Calculated properties

Crystal  Space group  System  Functional  Mean nearest-neighbour distance [angstrom]  Height difference between the highest and lowest nuclei in the film [angstrom]  Shortest interatomic distance [angstrom]
tetragonal Li2GaPTe(110) slab  No. 123  10.1-Å-thick slab  GGA-PBEsol  2.510  7.810  2.357
rhombohedral ordered CdS0.5Se0.5(11-20) slab  No. 166  6.0-Å-thick slab  GGA-PBE  2.727  4.027  2.681